DFT results

Within rev-vdW-DF2, the band of the in-plane vibration of H bonded to three Mo (mixed with the bend of CH bonded to two C and Mo; the higher in wavenumber of 2 such; one mode per cell) at the reacting site after the step C5H5* → C5H4* + H* (earlier: Cp is adsorbed alone) on clean Mo(110) surface (1.1 nm² per periodic cell) (remark: such values missed their lab check in r2SCAN+rVV10; the product may have lower forms) is found to have a harmonic vibrational wavenumber ν̃ of 831 cm⁻¹.
Within HSE06 (relaxed in HSE06), molecular O2 at an interstitial site in a-Ga-Zn-O (Ga:Zn atomic ratio 5:1) (remark: a learned potential made the glass; not checked against measurements, and a related check on crystals missed) is found to have a site-to-site spread (1σ) in the 0/-2 transition level for sites next to voids of 0.11 eV, a site-to-site spread (1σ) in the 0/-1 transition level for sites next to voids of 0.23 eV and a site-to-site spread (1σ) in the -1/-2 transition level for sites next to voids of 0.15 eV.
Within HSE06, Hf-site Sb (Sb_Hf) in HfZrO4 (Pc) (spin magnetic moments of 1 and 0 μB in charge states -4 and -5, respectively) (remark: one charge is never the lowest (negative U); the same atoms are lower as another defect; an unsure charge correction; such values missed their lab check) is found to have a structural relaxation energy of the q = -4 state from the atomic positions of the q = -5 state of 1.26 eV, an electron–phonon coupling strength (Huang–Rhys factor) in charge state -4, from the geometry of charge state -5 of 49, a ħω_eff, charge state q = -4, along the -4/-5 configuration coordinate of 21 meV, a structural relaxation energy of the q = -5 state from the atomic positions of the q = -4 state of 1.11 eV, an electron–phonon coupling strength (Huang–Rhys factor) in charge state -5, from the geometry of charge state -4 of 38 and a ħω_eff, charge state q = -5, along the -4/-5 configuration coordinate of 24 meV.
Si/Ti-terminated TiSi(210) with one Ti atom 0.4 Å below the surface replaced by Zn (b shortest, a longest axis (b < c < a)) was studied in rev-vdW-DF2, where its perpendicular height of zinc measured from the outermost atoms of the clean surface equals -0.39 Å, its off-center displacement of Zn equals 0.17 Å, its r(Zn–nearest Si) equals 2.48 Å, its Bader charge of the zinc atom equals 0.17 e and its maximum relaxation distance of any host atom equals 0.08 Å.
Within rev-vdW-DF2//r2SCAN+rVV10, the reaction O-H* + SiH3(NiPr2) → O-SiH3* + HNiPr2 (first ligand exchange) on hydroxylated monoclinic-phase ZrO2(-111) slab with 2.3 on-top OH, 2.3 bridging OH and 2.3 H2O per nm² (in-plane supercell area 1.33 nm²) (remark: r2SCAN+rVV10 missed its lab check on barriers; other bonds change too; the path ends above the lowest product, and the step's own rise may be far lower) is found to have an Ea,overall incl. desorption (largest energy increase from any state to a later one) of 0.90 eV.
The recoil ejection of F from the surface of initially clean Al(100) with 6.3 F atoms added per nm² (8.199 eV primary knock-on atom F in the topmost position, 1 F–Al bond to the slab, directed along the normal toward vacuum, 1.27 nm² cell, 0 K, one simulation) was studied in r2SCAN molecular dynamics, where its highest force resisting the escape of F from the surface equals 4.59 eV/Å, its height of the F atom above its initial position when the force peaks equals 0.53 Å, its emission angle with respect to the normal at the moment the fluorine escapes the surface equals 0 °, its lateral translational energy of F upon detachment from the surface equals 0.00 eV, its kinetic energy of the substrate when F clears the surface equals 0.57 eV and its greatest atomic displacement in the substrate at the instant the recoiling F escapes equals 0.44 Å.
rock-salt AlN co-doped with 12.5 at.% In and 12.5 at.% Y (cation basis) (stress-free, Al36In6Y6N48 SQS supercell, one configuration) was studied in HSE06 on r2SCAN+rVV10 geometries (remark: not checked against measurements), where its valence band offset relative to the wurtzite phase (anion-aligned) equals 0.61 eV and its E_CBM − E_CBM(wurtzite), aligned at the anions equals 0.65 eV.
Within PBEsol, a single Sn adatom at an A step (with a square microfacet) of Ir(111) is found to have a step attachment energy at the ascending step edge, relative to the terrace (negative if bound to the step) of -1.188 eV.